Simulation summary

Crystal; Symmetry; Theory; Heat of formation [eV/atom]
S3Sr5Te2; P-3m1; r2SCAN+rVV10; -2.25
Na2LiAgP2O7; C2221; r2SCAN+rVV10; -2.24
PdBi2; Pa-3; r2SCAN+rVV10; -0.20
BaCuLaSe3; Pnma; r²SCAN; -1.87
GeAs; C2/m; r²SCAN; -0.06
Cu2CdSnSe3S; Cm; r²SCAN; -0.47
Cs4MgSe3; P-1; r2SCAN+rVV10; -1.41
As3In3MgTe; C2/m; r2SCAN+rVV10; -0.45